{"formula": "V2MoO8", "sg": "Cm", "case": "two-dimensional (2D) nanosheet, 1 layer", "xc": "r²SCAN+rVV10", "remark": "doubtful", "conduction band minimum below the vacuum level [eV]": 7.14}
{"formula": "corundum-type In2O3", "sg": "R-3c", "case": "(0001) surface, 9.8 Å film", "xc": "RPBE", "conduction band minimum below the vacuum level [eV]": 4.94, "observed": "In2O3 (Ia-3): electron affinity = 4.5 eV"}
{"formula": "zinc-blende Si0.5Ge0.5(110) surface", "case": "7.9 Å film, hydrogen-capped", "xc": "HSE06", "conduction band minimum below the vacuum level [eV]": 3.06}
{"formula": "MgZn2O3", "sg": "Imm2", "case": "(010) surface, 9.7 Å film", "xc": "HSE06@PBE", "conduction band minimum below the vacuum level [eV]": 4.09}
{"formula": "Al4N3F3(100) surface", "sg": "C2", "case": "16.4 Å film", "xc": "HSE06@PBE", "conduction band minimum below the vacuum level [eV]": 2.81}
{"formula": "α-LiAlO2(11-20) surface", "case": "7.1 Å film", "xc": "GGA-PBE", "conduction band minimum below the vacuum level [eV]": 2.42}
{"formula": "YScN2(110) surface", "sg": "P4/mmm", "case": "9.5 Å film", "xc": "GGA-PBE", "conduction band minimum below the vacuum level [eV]": 3.01}
{"formula": "monoclinic GaAlO3", "sg": "C2/m", "case": "(100) surface, 17.5 Å film", "xc": "HSE06@PBE", "conduction band minimum below the vacuum level [eV]": 3.19}
{"formula": "In2AlSb2As(11-20) surface", "sg": "P3m1", "case": "6.6 Å film", "xc": "GGA-PBEsol", "conduction band minimum below the vacuum level [eV]": 4.67}
{"formula": "PbSnSeTe(11-20) surface", "sg": "R3m", "case": "4.4 Å film", "xc": "GGA-PBEsol", "conduction band minimum below the vacuum level [eV]": 3.60}
{"formula": "KCaCO3F", "sg": "P-6m2", "case": "(11-20) surface, 5.2 Å film", "xc": "vdW-DF2", "conduction band minimum below the vacuum level [eV]": 1.87}
{"formula": "TaVMoO8", "case": "two-dimensional (2D) nanosheet", "xc": "HSE06", "remark": "doubtful", "conduction band minimum below the vacuum level [eV]": 7.20}
{"formula": "MoSSe", "sg": "P-3m1", "case": "two-dimensional (2D) nanosheet, 1 layer", "xc": "HSE06@PBE", "remark": "doubtful", "conduction band minimum below the vacuum level [eV]": 3.16}
{"formula": "ordered In0.5Al0.25Ga0.25Se0.5Te0.5", "sg": "Pm", "case": "two-dimensional (2D) nanosheet, 2 layers", "xc": "PBE+D3(BJ)", "remark": "doubtful", "conduction band minimum below the vacuum level [eV]": 4.84}
{"formula": "ordered Zn0.25Cd0.75Se", "sg": "I-42m", "case": "two-dimensional (2D) nanosheet, 1 layer", "xc": "HSE06@PBE", "conduction band minimum below the vacuum level [eV]": 3.79}
{"formula": "ordered WS1.5Te0.5", "sg": "Pmc2_1", "case": "two-dimensional (2D) nanosheet, 1 layer", "xc": "r²SCAN+D3(BJ)", "remark": "doubtful", "conduction band minimum below the vacuum level [eV]": 3.30}
{"formula": "matlockite-type BaHCl(100) surface", "case": "10.9 Å film", "xc": "GGA-PBEsol", "conduction band minimum below the vacuum level [eV]": 1.26}
{"formula": "ZnGeN2(11-20) surface", "sg": "P3m1", "case": "9.6 Å film", "xc": "GGA-PBE", "conduction band minimum below the vacuum level [eV]": 5.09}
{"formula": "ordered ZnS0.6Se0.2Te0.2(010) surface", "sg": "Imm2", "case": "3.9 Å film", "xc": "r²SCAN", "conduction band minimum below the vacuum level [eV]": 3.06}
{"formula": "InBAs2", "sg": "P3m1", "case": "(11-20) surface, 3.8 Å film", "xc": "GGA-PBEsol", "conduction band minimum below the vacuum level [eV]": 4.35}
{"formula": "Zn2PI(11-20) surface", "sg": "P3m1", "case": "8.1 Å film", "xc": "GGA-PBEsol", "conduction band minimum below the vacuum level [eV]": 3.50}
{"formula": "SrCaSi(001) surface", "sg": "Pnma", "case": "9.1 Å film", "xc": "LDA", "conduction band minimum below the vacuum level [eV]": 2.42}
{"formula": "ordered In0.5Ga0.5S", "sg": "P3m1", "case": "two-dimensional (2D) nanosheet, 3 layers", "xc": "PBE+D2", "remark": "doubtful", "conduction band minimum below the vacuum level [eV]": 4.43}
{"formula": "TiAsI", "sg": "P3m1", "case": "two-dimensional (2D) nanosheet, 1 layer", "xc": "HSEsol", "remark": "doubtful", "conduction band minimum below the vacuum level [eV]": 4.62}